At the r2SCAN on HSE06 geometries level, the fluorine-gallium pair (F_{O}–Ga_{Zr}) in baddeleyite (zirconium(IV) oxide) (charge -1, spin 1/2, on the O site with 3 Zr at a mean 2.09 Å, about C1 symmetry, nucleus: Zr with 7 O at 2.03 to 2.30 Å, 3.44 Å from the atom with the most spin) (remark: this charge is never the stable one; the isotropic part is numerically unsure by about 3 MHz; the isotropic part lacks core polarization; in a test radical the isotropic part was over 25% off the all-electron value) shows a ⁹¹Zr isotropic hyperfine coupling constant of 5.10 MHz.
At the DD-PBE0 on HSE06 geometries level, the tungsten-vacancy pair (W_{Hf}–V_{O}) in ordered Hf0.5Zr0.5O2 in Pc (polar orthorhombic phase, Hf and Zr in alternate (001) planes, charge +1, spin 1/2, on the O site with 2 Hf and 2 Zr at a mean 2.19 Å, about C1 symmetry, nucleus: Zr with 7 O at 2.02 to 2.27 Å, 3.44 Å from the atom with the most spin) (remark: hardly checked against measurements for such a metal; the isotropic part is numerically unsure by about 3 MHz; the isotropic part lacks core polarization) shows a ⁹¹Zr isotropic hyperfine coupling constant of -6.15 MHz.